r2SCAN+rVV10 predicts that Li(100) deposited on Sr4As2O(001) (remark: this method failed a lab check: work of separation) has an ideal work of separation of 0.502 J m⁻². r2SCAN+rVV10 with HSE06 band edges predicts that a Ca(100)/LaCuOS(001) Schottky contact, coincidence cell 2 (remark: this method failed a lab check: a barrier's change between two metals on one substrate) has a barrier height ΦBn of 1.45 eV and a barrier height ΦBp of 1.41 eV. r2SCAN+rVV10 predicts that the NbC(100)–single-layer GaTe interface has a work per unit area to rigidly separate the interface of 0.491 J m⁻², an interlayer distance of 3.24 Å, a WF of the contact of 3.67 eV and a change in vacuum level upon adsorption of the 2D material of 0.184 eV. r2SCAN+rVV10 with HSE06 band edges gives Fm-3m PbSe(110) on P42/nmc HfO2(100) a valence-band offset (film minus the substrate) of 2.98 eV and a conduction-band offset (film minus the substrate) of -3.01 eV.